Calculated properties

With a fit to the RPA's screening (on r²SCAN's bands), we obtain for sodium iodide (#194) an inverse range of the screening of 1.13 Å⁻¹.
Calculations on RbYBeS₃ (rubidium yttrium beryllium sulfide) (#63) with r²SCAN+rVV10 yield a formation energy of -1.82 eV per atom.